compound & space group & method & formation energy per atom [eV per atom] & experimental value \\
\hline
Cs$_{11}$BaYZr$_5$As$_{12}$ & P1 & r2SCAN & -0.94 & - \\
CuInP$_4$ & F222 & r2SCAN & -0.14 & - \\
zirconium disilicide (ZrSi$_2$) & Cmcm & r2SCAN & -0.66 & formation enthalpy -151 kJ/mol (C49, 298 K) \\
Pa$_4$TiMo & P6/mmm & PBEsol & 0.01 & - \\
HfTi$_2$TaN$_4$ & C2/m & r2SCAN & -1.73 & - \\
SbS$_2$ & C2/m & r2SCAN+rVV10 & -0.26 & - \\
magnesium hafnate (MgHfO$_3$) & R3c & r2SCAN & -3.44 & - \\
Ca2Al3O6 & I-43m & HSE06 & -3.03 & - \\